First-principles data

Q: What does SCAN give for Rb2SrCaAs2 (P-4m2, No. 115)?
A: The ΔHf is -1.0 eV per atom.

Q: What does r²SCAN give for In4HgSeS2 (P2/m, No. 10)?
A: The ΔHf is -0.4 eV per atom.

Task: estimate the PBEsol result for Hf2CdC (Cmcm, No. 63).
Answer: ΔHf -0.6 eV per atom

Q: What does PBEsol give for Mg4Ta2Pd3Pt3 (P4/mmm, No. 123) ((1,1) superlattice)?
A: The ΔHf is -0.7 eV per atom.

Q: What does mBEEF give for VCoIrSi3 (R3m, No. 160) ((1,1) superlattice) (remark: doubtful: it includes the strain energy of another functional's geometry)?
A: The ΔHf is -0.4 eV per atom.

Q: What does PBEsol give for In3Ga3P4As2 (C222, No. 21) ((2,2) superlattice)?
A: The ΔHf is -0.3 eV per atom.

Task: estimate the BLYP result for MnCoNi2 (P4/mmm, No. 123) (remark: doubtful: it includes the strain energy of another functional's geometry).
Answer: ΔHf 0.0 eV per atom

Q: What does r2SCAN-L give for Cd4CoCu3 (P4/mmm, No. 123) (remark: doubtful: it includes the strain energy of another functional's geometry)?
A: The ΔHf is 0.1 eV per atom.

Task: estimate the SevenNet-l3i5 (machine-learned potential) result for IrCo2Ni2 (P4/m, No. 83) ((1,1) superlattice).
Answer: ΔHf 0.0 eV per atom

Q: What does PET-OMAD-S (machine-learned potential) give for YGe3 (Cmcm, No. 63)?
A: The ΔHf is -0.5 eV per atom.

Task: estimate the SOGGA result for Fe4RbKSe4 (P4/mmm, No. 123) ((1,1) superlattice) (remark: doubtful: it includes the strain energy of another functional's geometry).
Answer: ΔHf -0.5 eV per atom

Q: What does HSE06 give for α′-Ag3In (Pm-3m) (remark: doubtful: it includes the strain energy of another functional's geometry)?
A: The ΔHf is -0.1 eV per atom.

Q: What does PBEsol give for HgCdSTe (R3m)?
A: The ΔHf is -0.3 eV per atom.

Q: What does r2SCAN+D3(BJ) give for NbWS4 (R-3m) (1 + 1 superlattice)?
A: The ΔHf is -0.9 eV per atom.

Q: What does mBEEF give for Hf2Zr2C3S (Cmm2, No. 35) ((2,2) superlattice) (remark: doubtful: it includes the strain energy of another functional's geometry)?
A: The ΔHf is -1.1 eV per atom.

Q: What does WC give for TlRbLi2TeSe (P4mm, No. 99) ((1,1) superlattice) (remark: doubtful: it includes the strain energy of another functional's geometry)?
A: The ΔHf is -0.9 eV per atom.

Q: What does PBEsol give for Hf2Fe7 (C2/m, No. 12)?
A: The ΔHf is -0.2 eV per atom.

Task: estimate the PBEsol result for SrGa3Al (I4mm, No. 107).
Answer: ΔHf -0.4 eV per atom

Task: estimate the PBEsol result for FeCoSi (Pnma, No. 62).
Answer: ΔHf -0.4 eV per atom

Task: estimate the PBEsol result for HfPdNiAl (F-43m, No. 216).
Answer: ΔHf -0.7 eV per atom

Task: estimate the PBEsol result for Hf2Ir3 (I4/mmm).
Answer: ΔHf -0.7 eV per atom

Task: estimate the MS-B86bl result for Ta3Rh (Pm-3n, No. 223) (remark: doubtful: it includes the strain energy of another functional's geometry).
Answer: ΔHf -0.4 eV per atom

Task: estimate the PET-MAD-S 1.6 (machine-learned potential) result for CuIrAl10 (Pmmm, No. 47) ((2,2) superlattice).
Answer: ΔHf -0.2 eV per atom

In experiments on Mo2B (I4/mcm), the formation enthalpy is -106.8 kJ/mol (tetragonal).
Q: What does optB88-vdW give for tetragonal Mo2B (remark: doubtful: it includes the strain energy of another functional's geometry)?
A: The ΔHf is -0.3 eV per atom.

Q: What does HSE06 give for HfTi6In (P-6m2, No. 187) (remark: doubtful: it includes the strain energy of another functional's geometry)?
A: The ΔHf is 0.0 eV per atom.

Q: What does HSE06 give for A15 Mo3Sn (Pm-3n, No. 223) (remark: doubtful: it includes the strain energy of another functional's geometry)?
A: The ΔHf is 0.1 eV per atom.

Q: What does SCAN give for HgSnSe (Cmme, No. 67) (remark: doubtful: it includes the strain energy of another functional's geometry)?
A: The ΔHf is -0.2 eV per atom.

As measured, SiS2 (Ibam) has a formation enthalpy of -250.6 kJ/mol, or -0.8658 eV/atom (298 K).
Task: estimate the HSE06 result for tetragonal SiS2 (I-42d).
Answer: ΔHf -0.7 eV per atom

Task: estimate the HSE06 result for V2Ru3Ir3 (R-3m, No. 166) ((1,1) superlattice).
Answer: ΔHf -0.4 eV per atom

Q: What does OFR2 give for UNi4Sn (F-43m)?
A: The ΔHf is -0.2 eV per atom.

Q: What does r²SCAN give for V3Mo3Si2 (R-3, No. 148) ((2,2) superlattice)?
A: The ΔHf is -0.5 eV per atom.

Task: estimate the RPA@r2SCAN result for ScAgCuGa (F-43m, No. 216).
Answer: ΔHf -0.3 eV per atom